Calculated properties

| Formula | System | Functional | Remark | Decadic logarithm of the rate coefficient in s⁻¹ for a molecule in the site neighbouring the bond at 25 °C | log10 of the reaction rate per bond in s⁻¹ at 25 °C, in equilibrium with the gas at 1 bar |
|---|---|---|---|---|---|
| SrTiO₃ glass | reaction Sr-O + NH3 → Sr-NH2 + H-O of one molecule with one Sr-O bond, bond length 2.61 Å, site chosen for a low product, attacked atom Sr (8 O), leaving atom O (1 Ti, 3 Sr, at 87°, 104° and 159° to the bond) | transition-state theory on r²SCAN+rVV10 | not checked against measurements; a learned potential made the glass; other bonds change too; may be several orders of magnitude too high; the search is unsure in glasses with a metal; the attacked bond doesn't fully break; no tunnelling or back reaction | 10.9 | -2.5 |